DFT results

Mg2CdZnSe4 (space group I-42m) by r²SCAN+rVV10 => linear pressure coefficient of Eg 66.0 meV/GPa, calculated derivative of the band gap with respect to ln V -3.65 eV, calculated aV (lowest direct gap) -3.65 eV, bulk modulus B 55.3 GPa
CuC8H16S4I (space group I4) by r²SCAN+rVV10 => linear pressure coefficient of Eg 5.7 meV/GPa, calculated derivative of the band gap with respect to ln V -0.08 eV, calculated aV (lowest direct gap) -0.21 eV, bulk modulus B 14.5 GPa
Au1 Ni1 O4 Rb2 (space group Cm) by r²SCAN+U => linear pressure coefficient of Eg -16.3 meV/GPa, calculated derivative of the band gap with respect to ln V 0.38 eV, calculated aV (lowest direct gap) 0.32 eV, d ln μ/d ln V of the magnetic moment μ 0.11, bulk modulus B 23.3 GPa
monoclinic Mo9O26 (space group P2/c) by r²SCAN+U => linear pressure coefficient of Eg -30.0 meV/GPa, calculated derivative of the band gap with respect to ln V 2.60 eV, calculated aV (lowest direct gap) 2.22 eV, bulk modulus B 86.5 GPa
Cl1 Cu1 K4 O15 V5 (space group P4) by r²SCAN => linear pressure coefficient of Eg -143 meV/GPa, calculated derivative of the band gap with respect to ln V 4.51 eV, calculated aV (lowest direct gap) 4.43 eV, bulk modulus B 31.6 GPa
O8 Rb1 S2 Tl1 (space group R32) by r²SCAN => linear pressure coefficient of Eg 30.9 meV/GPa, calculated derivative of the band gap with respect to ln V -0.73 eV, calculated aV (lowest direct gap) -0.76 eV, bulk modulus B 23.7 GPa
barium pentatitanate (space group P21/c) by r²SCAN => linear pressure coefficient of Eg -6.1 meV/GPa, calculated derivative of the band gap with respect to ln V 0.85 eV, calculated aV (lowest direct gap) 0.85 eV, bulk modulus B 139 GPa
C7H7CaNO6 (space group C2/c) by r²SCAN+rVV10 => linear pressure coefficient of Eg -108 meV/GPa, calculated derivative of the band gap with respect to ln V 1.69 eV, calculated aV (lowest direct gap) 1.33 eV, bulk modulus B 15.6 GPa
Ba2MnF6 (space group P-3m1) by r²SCAN+U => linear pressure coefficient of Eg 40.8 meV/GPa, calculated derivative of the band gap with respect to ln V -3.06 eV, calculated aV (lowest direct gap) -3.07 eV, d ln μ/d ln V of the magnetic moment μ 0.00, bulk modulus B 75.0 GPa
ZnIn3AsSe4 (space group P1) by r²SCAN+rVV10 => linear pressure coefficient of Eg 28.5 meV/GPa, calculated derivative of the band gap with respect to ln V -1.06 eV, calculated aV (lowest direct gap) -1.06 eV, bulk modulus B 37.3 GPa
Ba2Ca2Sb2Se (space group I4/mmm) by r²SCAN+rVV10 => linear pressure coefficient of Eg -50.2 meV/GPa, calculated derivative of the band gap with respect to ln V 1.84 eV, calculated aV (lowest direct gap) 1.73 eV, bulk modulus B 36.6 GPa
V3O5F (space group Pm) by r²SCAN+U => linear pressure coefficient of Eg -19.1 meV/GPa, calculated derivative of the band gap with respect to ln V 3.83 eV, calculated aV (lowest direct gap) 2.95 eV, d ln μ/d ln V of the magnetic moment μ 0.37, bulk modulus B 201 GPa